the gas-phase reaction Ru(tmm)(CO)2 + Si(OH)3(Si(OH)3) → Ru(Si(OH)3)2(tmm)(CO)2 (second reactant: a molecular model of an oxygen vacancy, which is an Si-Si bond; surface modeled: silica; tmm: trimethylenemethane) was studied in transition-state theory with Eckart tunneling on r2SCAN-D4//ωB97X-D3(BJ) (remark: not checked against measurements; overstated, as the saddle lies below the reactants), where its log10 of the bimolecular rate constant in cm³/(molecule·s) at 100 °C (high-pressure limit) equals -13.0, its log10 of the bimolecular rate constant in cm³/(molecule·s) at 200 °C (high-pressure limit) equals -13.8, its log10 of the bimolecular rate constant in cm³/(molecule·s) at 300 °C (high-pressure limit) equals -14.3 and its log10 of the bimolecular rate constant in cm³/(molecule·s) at 400 °C (high-pressure limit) equals -14.7.
Within r2SCAN+rVV10, the reaction O-H* + HfCp2Me2 → O-Hf(C5H5)2Me* + CH4 (HfCp2Me2 = bis(cyclopentadienyl)dimethylhafnium) on a-Al₂O₃ with a surface OH coverage of 7.2 per nm² (surface cell area 1.11 nm²) (remark: this method missed its lab check on barriers; one patch of a glass that a learned potential made; the slab has a lower form) is found to have an ETS − E(separated reactants) of -0.74 eV.
H transfer from HCOOH* to Me-amd* to form HMe-amd* and HCOO* on Ru(0001) (HMe-amd: N,N'-dimethylacetamidine, Me-amd: N,N'-dimethylacetamidinate) was studied in optB88-vdW//rev-vdW-DF2 (remark: the same calculation in rev-vdW-DF2 missed its lab check), where its activation energy relative to the separately adsorbed reactants equals 0.26 eV.
the aqueous conversion of [Au(C2O4)(H2O)2]⁺ (square planar, singlet, ligand bound by 2 carboxyl O) to [Au(C2HO4)(OH)(H2O)2]⁺ (square planar, singlet, ligand bound by 1 carboxyl O, protonated at carboxyl O) (balanced by liquid water; ligand, in any protonation state: oxalate) was studied in ωB97M-V/SMD//B3LYP-D4 with 12 explicit outer waters and a learned potential's vibrations (remark: not checked against measurements; unsure by about 10 kJ/mol), where its standard Gibbs energy difference (products − reactants) at 25 °C equals 12.0 kJ/mol.
gaseous MoO2Cl(OH2) (name: aquachlorodioxomolybdenum) was studied in ωB97M-V//ωB97X-D3(BJ) (remark: not checked against measurements; a ground state's spin is unsure), where its adiabatic EA with the anion optimized to a complex of weakly interacting fragments equals 2.00 eV.
Ir(PF₃)₃* on Si-terminated IrSi(011) (setting with b < a < c) was studied in rev-vdW-DF2, where its minimum adsorbate–surface Ir–Si distance equals 2.51 Å, its shortest Ir(adsorbate)–Ir(surface) bond length equals 2.92 Å, its r_max(Ir–P), adsorbate-internal bonds equals 2.23 Å and its r_max(F–P), adsorbate-internal bonds equals 1.58 Å.
an O dangling bond (backed by one Hf) near the interface of amorphous HfO₂ on monolayer WSe₂ (1.2 Å into the amorphous HfO2 from interface 1, total charge 0, reaction: O-H + H′2 → O-H′ + HH′) was studied in HSE06+D3(BJ) (remark: one path at one site in one model; more than one step, with one saddle converged; not checked against measurements), where its TS energy vs. isolated neutral passivated site + H₂(g) equals 0.58 eV.
Within DFT (r2SCAN), a Ga atom (neighbours O at 1.85, 1.85 and 1.85 Å; nearest metal Ga at 2.80 Å; 1.7 Å from the defect) with the most spin in its sphere at an O vacancy (charge +1; the missing O was bonded to 2 Ga and 2 Zn; nearest metals Ga at 1.7 Å, Zn at 2.0 Å, Ga at 2.5 Å, Zn at 2.7 Å and Zn at 2.9 Å) in amorphous gallium-zinc oxide (1:1 Ga:Zn) (remark: a learned potential made the glass; this form is never the stable one in HSE06) is found to have a s-channel spin population in the atom's projector augmented-wave sphere of 0.097 electrons, a p-orbital spin population in the atom's PAW sphere of 0.106 electrons and an atomic d spin population ρd within the PAW radius of 0.006 electrons.
Within r2SCAN+rVV10, Cr-doped polar orthorhombic HfO₂ (Pca2₁) with Cr on 18.8% of cation sites and charge-compensating vacancies on 4.69% of O sites (cell and ions relaxed to zero stress, single Hf₂₆Cr₆O₆₁ SQS cell) (remark: not checked against measurements; uncertain, as one strain is very soft) is found to have a B_VRH of 188 GPa and an isotropic aggregate shear modulus, (GV + GR)/2 of 83 GPa.
Within RPBE on r2SCAN+rVV10 geometries, Au single atom on defective free-standing 1H-WS₂ monolayer with a four-atom vacancy (1 W + 3 neighbouring S) cut from the upper side (remark: not checked against measurements; from below, a trap on the path costs more to leave; leaving the opening costs more) is found to have a penetration barrier from above, relative to the landing site of 0.42 eV and an activation energy for passing through the sheet from below, starting from the landing site of 0.32 eV.
The etch step (*O)3SiF + PF5(g) → (*O)2SiF2 + *OPF4 (PF5 breaking the Si-O back bond) on α-cristobalite SiO₂(101) surface with 4.9 single silanols/nm² (cell area 1.63 nm²) was studied in rev-vdW-DF2//r2SCAN+rVV10 (remark: r2SCAN+rVV10 missed its lab check on barriers), where its intrinsic activation barrier (referenced to the adsorbed reactants) equals 1.10 eV, its relative TS energy (separated reactants = 0) equals 0.86 eV, its backward activation energy Ea,b equals 0.26 eV and its Ea,overall (largest value of later-state energy minus earlier-state energy) equals 1.10 eV.
TiSi₂ (Fddd, orthorhombic) (off-stoichiometric, +0.2 at.% Ti, cell setting with c > b > a) was studied in r2SCAN + dilute-defect thermodynamics (remark: this method missed its lab check on diffusion in compounds), where its apparent activation energy of b-axis diffusion at 300 °C, Si vacancy mechanism, formation plus migration equals 2.09 eV, its apparent activation energy of b-axis diffusion at 300 °C, Ti vacancy mechanism, formation plus migration equals 8.00 eV, its effective Arrhenius activation energy at 300 °C for interstitial diffusion of Si along [010], defect formation included equals 3.51 eV and its effective Arrhenius activation energy at 300 °C for interstitial diffusion of Ti along [010], defect formation included equals 3.33 eV.
An O atom (bonded to 2 In and 2 Zn; 2.56 Å from the defect) at interstitial H (charge -1; as H on metal; nearest metals In at 1.9 Å, In at 1.9 Å, Ga at 2.7 Å, Zn at 3.0 Å and Zn at 3.0 Å) in a-In–Ga–Zn–O with cation ratio In:Ga:Zn = 3:1:1 was studied in LAK on r2SCAN geometries (remark: such values missed their lab check; a learned potential made the glass; usually not the lowest form at this charge; includes a lasting rearrangement of the glass), where its C_Q(¹⁷O) equals -2.13 MHz.
Within transition-state theory on r2SCAN+rVV10, the reaction MoCl5 → MoCl4* + Cl* at a full inhibitor layer of acetic acid (bound by AcOH + OH* → C2H3O2* + H2O; 3.9 per nm²), less one molecule per cell, on a-Ta₂O₅ with a surface OH coverage of 4.7 per nm² (1.27 nm² periodic slab, gas held at 10 Pa) (remark: not checked against measurements; in the adsorbed product the ligand only bridges to the surface; one patch of a glass that a learned potential made; the product can fall back, so it assumes a further step that takes 1 s; the slab has a lower form; with estimated vibrations) is found to have a log10 of the net rate per site in s⁻¹ at 250 °C, ignoring competing reactions of -7.0, a log10 of the net rate per site in s⁻¹ at 400 °C, ignoring competing reactions of -5.8 and a log10 of the net rate per site in s⁻¹ at 550 °C, ignoring competing reactions of -7.0.
Within ωB97X-D3(BJ), gaseous BCl2(OSiMe3) (name: dichloro(trimethylsiloxy)borane) is found to have a smallest boron–chlorine internuclear separation (central atom to ligand) of 1.761 Å, a center-to-ligand d_max(B–Cl) of 1.774 Å, a d(B–O) of 1.324 Å, a chlorine–boron–chlorine angle of 117 degrees, a smallest Cl–B–O bond angle of 120 degrees and a widest Cl–B–O angle of 122 degrees.
Within scalar-relativistic LDA, the isolated neutral Cl–Ga diatomic system (ΔE = E_pair − ΣE_atom, lowest electronic state identified) (remark: not checked against measurements) is found to have an interatomic potential at 0.5 Å of 1021.8 eV, an interatomic potential at 0.6 Å of 557.1 eV, an interatomic potential at 0.7 Å of 312.4 eV, an interatomic potential at 0.8 Å of 186.6 eV, an interatomic potential at 0.9 Å of 117.2 eV and an interatomic potential at 1 Å of 75.45 eV.
O vacancy near the amorphous Hf₀.₅Zr₀.₅O₂/amorphous SiO₂ interface (distance to interface 1 = 3.1 Å, in a-SiO₂, Si coordination number 2) was studied in hybrid DFT (HSE06) (remark: one site in one model; a metastable level; a nearby site is lower; a lower state of another sort isn't counted; not converged with the cell's size; this method missed its lab check), where its +2/+1 trap level above the valence band edge of amorphous Hf₀.₅Zr₀.₅O₂ equals 3.49 eV, its trap level (+2/+1) below EC of a-Hf₀.₅Zr₀.₅O₂ equals 1.82 eV, its +2/+1 trap level above the valence band edge of amorphous SiO₂ equals 4.24 eV and its trap level (+2/+1) below EC of a-SiO₂ equals 3.23 eV.
the gas-phase ion-pair formation e⁻ + SiCl3(acac) → SiCl3⁺ + acac⁻ + e⁻ (acac: acetylacetonato) was studied in B2GP-PLYP-D3(BJ)//ωB97X-D3(BJ) (remark: not checked against measurements), where its 0 K thermochemical threshold energy equals 9.24 eV.
Within r2SCAN+rVV10, the etch step (*Ge)2GeCl2 + HCl(g) → (*Ge)GeCl3 + *GeH (HCl breaking the Ge-Ge back bond; once the site has reacted with 1 HCl) on germanium (100)-(2×1) with a single chlorine on each dimer atom (1.28 nm² supercell) (remark: this method missed its lab check on barriers; includes the strain of a crowded layer) is found to have a ΔE‡ relative to the adsorbed state of 1.49 eV, a transition-state energy vs. reactants at infinite separation of 1.30 eV, an activation barrier in the reverse direction of 1.49 eV and an overall barrier height, max(Ej − Ei) for state j after state i of 1.49 eV.
Slip by 1/6[11-2] on (111) in AlSb (F4̄3m, cubic) (glide-set plane, 2% in-plane biaxial compression) was studied in HSE06 on r2SCAN geometries (remark: not checked against measurements), where its γ_usf with in-plane atomic positions held fixed and relaxation along the plane normal equals 1223 mJ/m² and its generalised stacking fault energy at complete slip, with relaxation restricted to the normal direction equals 21.6 mJ/m².
Within transition-state theory on CCSD(T)//PBE0-D3(BJ) with Lindemann falloff, the gas-phase reaction Al(C2H5)2(dmap) → Al(CH3N(CH3)CHCH(CH3)O)(C2H5) + C2H6 (dmap: 1-dimethylamino-2-propoxide) (remark: the same calculation in ωB97M-V missed its lab check on main-group rates) is found to have a log10 k(T, p) in s⁻¹ for T = 300 °C, p = 100 Pa, bath gas N₂ of -10.0.
The reaction N-H* + Si(nPr)(OMe)3 → N-Si(nPr)(OMe)2* + MeOH (Si(nPr)(OMe)3 = trimethoxy(propyl)silane) on a-Si₃N₄ with 4.3 NH₂/nm² and 4.3 NH/nm² (1.16 nm² periodic slab, gas held at 10 Pa) was studied in transition-state theory on optB88-vdW//r2SCAN+rVV10 (remark: r2SCAN+rVV10 missed its lab check on sticking probabilities; its edge-sharing tetrahedra may be unusually reactive; one patch of a glass that a learned potential made; the slab has a lower form), where its log10 of the net rate per site in s⁻¹ at 150 °C, ignoring competing reactions equals -7.8, its log10 of the net rate per site in s⁻¹ at 250 °C, ignoring competing reactions equals -7.2, its log10 of the net rate per site in s⁻¹ at 350 °C, ignoring competing reactions equals -6.8 and its log10 of the net rate per site in s⁻¹ at 450 °C, ignoring competing reactions equals -6.5.
Within r2SCAN on r2SCAN+rVV10 geometries, the reaction Si-O + HF → Si-F + H-O of one molecule with one Si-O bond in a-Si₄O₅N₂ (lowest of all such bonds tested) (remark: barely checked against measurements; a learned potential made the glass; probably about 0.2 eV too low, to judge by coupled cluster on molecules) is found to have a barrier height ΔE‡ relative to the infinitely separated molecule and glass of 0.25 eV.
Within r2SCAN on r2SCAN+rVV10 geometries, the reaction Si-O + H2O → Si-OH + H-O of one molecule with one Si-O bond in amorphous CaMgSi2O6 (at one 1.59 Å bond picked as typical, with the attacked Si bonded to 4 O, and the leaving O to 1 Si and 2 Ca at angles of 129° and 130° to the bond) (remark: barely checked against measurements; a learned potential made the glass; other bonds change too; probably about 0.2 eV too low, to judge by coupled cluster on molecules; the search is unsure in glasses with a metal; the highest of 2 saddles; includes the molecule's move from another atom, where it may react more easily; the attacked bond doesn't fully break; a higher saddle may lie on the way) is found to have an ETS − E(lowest state of the molecule beside the bond) of 1.83 eV.